Simulation summary

MnN (#123) by r²SCAN (remark: the magnetic order is undecided) -> maximum on-site magnetic moment 3.43 Bohr magnetons, spontaneous magnetization 0.23 T, spin polarization ratio at the Fermi energy (absolute value) 21 %, lowest energy among non-FM spin configurations, referenced to FM -171 meV per magnetic atom [lab value: MnN (θ, tetragonally distorted rocksalt, I4/mmm): ordered moment = 3.3 μB (for Mn, 298 K, neutron powder diffraction)]
NaY8Mn7O24 (#2) by r²SCAN+U -> maximum on-site magnetic moment 3.35 Bohr magnetons, spontaneous magnetization 0.67 T, spin polarization ratio at the Fermi energy (absolute value) 100 %, lowest energy among non-FM spin configurations, referenced to FM 15.3 meV per magnetic atom
Sr4PdO5 (I4/m) by r²SCAN+rVV10 -> maximum on-site magnetic moment 1.12 Bohr magnetons, spontaneous magnetization 0.00 T, lowest energy among non-FM spin configurations, referenced to FM -157 meV per magnetic atom
GdZr6WO16 (#97) by r²SCAN (remark: the magnetic order is undecided) -> maximum on-site magnetic moment 6.88 Bohr magnetons, spontaneous magnetization 0.34 T, lowest energy among non-FM spin configurations, referenced to FM -2 meV per magnetic atom
Ag7Hg4AlSn3MoTe8Se8 (#1) by r²SCAN+rVV10 -> maximum on-site magnetic moment 2.46 Bohr magnetons, spontaneous magnetization 0.00 T, spin polarization ratio at the Fermi energy (absolute value) 0.00 %, lowest energy among non-FM spin configurations, referenced to FM -8 meV per magnetic atom
Y23ScFeSi7 (#1) by r²SCAN -> maximum on-site magnetic moment 2.39 Bohr magnetons, spontaneous magnetization 0.10 T, spin polarization ratio at the Fermi energy (absolute value) 23 %, lowest energy among non-FM spin configurations, referenced to FM 44 meV per magnetic atom
Y3Pt (#62) by r²SCAN -> maximum on-site magnetic moment 0.06 Bohr magnetons, spontaneous magnetization 0.06 T, spin polarization ratio at the Fermi energy (absolute value) 15 %, lowest energy among non-FM spin configurations, referenced to FM 8 meV per magnetic atom
V3Pt4 (Amm2) by r²SCAN (remark: the magnetic order is undecided) -> maximum on-site magnetic moment 1.30 Bohr magnetons, spontaneous magnetization 0.14 T, spin polarization ratio at the Fermi energy (absolute value) 20 %
Pd2USe4 (I41/a) by r²SCAN -> maximum on-site magnetic moment 2.07 Bohr magnetons, spontaneous magnetization 0.15 T, lowest energy among non-FM spin configurations, referenced to FM 1 meV per magnetic atom
Sr3Ru2O9 (#166) by r²SCAN -> maximum on-site magnetic moment 0.91 Bohr magnetons, spontaneous magnetization 0.00 T, spin polarization ratio at the Fermi energy (absolute value) 0.00 %, lowest energy among non-FM spin configurations, referenced to FM -47 meV per magnetic atom
wurtzite CoO by r²SCAN+U -> maximum on-site magnetic moment 2.46 Bohr magnetons, spontaneous magnetization 0.00 T, lowest energy among non-FM spin configurations, referenced to FM -56 meV per magnetic atom [lab value: CoO (Fm-3m): ordered moment = 3.8 μB (for Co, bulk)]
rutile MoO2 (#136) by r²SCAN+U -> maximum on-site magnetic moment 1.24 Bohr magnetons, spontaneous magnetization 0.67 T, spin polarization ratio at the Fermi energy (absolute value) 100 %
La3Ni (#62) by r²SCAN (remark: the magnetic order is undecided) -> maximum on-site magnetic moment 0.04 Bohr magnetons, spontaneous magnetization 0.04 T, spin polarization ratio at the Fermi energy (absolute value) 12 %
LiNiAlI6 (#146) by r²SCAN (remark: the magnetic order is undecided) -> maximum on-site magnetic moment 1.44 Bohr magnetons, spontaneous magnetization 0.08 T, lowest energy among non-FM spin configurations, referenced to FM 0.0 meV per magnetic atom
Ni5Zn3In2 (C2/m) by r²SCAN (remark: the magnetic order is undecided) -> maximum on-site magnetic moment 0.16 Bohr magnetons, spontaneous magnetization 0.06 T, spin polarization ratio at the Fermi energy (absolute value) 1 %, lowest energy among non-FM spin configurations, referenced to FM 2 meV per magnetic atom
Ta48CrSi15 (#1) by r²SCAN (remark: the magnetic order is undecided) -> maximum on-site magnetic moment 2.20 Bohr magnetons, spin polarization ratio at the Fermi energy (absolute value) 1 %, lowest energy among non-FM spin configurations, referenced to FM 1 meV per magnetic atom